{"compound": "manganese disilicide", "space_group": "I4/mmm", "method": "r2SCAN meta-GGA", "volume [Å³ per atom]": 11.6}